Crystal & System & Functional & Remark & Initial-state contribution to the defect-induced C 1s binding-energy shift ΔE_B of an individual atom 3.1 Å from the defect center (algebraically lower of 2 distinct shifts at that distance) [eV] & Initial-state C 1s BE shift due to the defect for the atom with the higher of 2 distinct values 3.1 Å from its center [eV] & Defect-induced initial-state O 1s core-level shift for one atom 3.1 Å from the defect center [eV] & Defect-induced initial-state C 1s core-level shift averaged over 2 atoms at 3.2 Å from the defect centre, 3rd highest of the 3 groups at that distance [eV] & Initial-state ΔBE(C 1s) due to the defect (single atom, 2nd highest ΔBE of 3 site types 3.2 Å from defect center) [eV] & Initial-state ΔBE(C 1s) due to the defect (single atom, highest ΔBE of 3 site types 3.2 Å from defect center) [eV] \\
\hline
SiO2 on the polar faces of 4H-SiC & Si on C's site (charge +1; spin moment 1 μB; 0.4 Å into the 4H-SiC from the interface at the C face (000-1) of 4H-SiC; nearest its centre are Si at 0.0 Å, Si at 2.2 Å and Si at 2.2 Å) in a stack & PBEsol on HSE06 geometries & atoms' shifts narrowly missed their lab check; one small model of the interface & 0.81 & 0.87 & 0.70 & 0.42 & 0.47 & 0.69 \\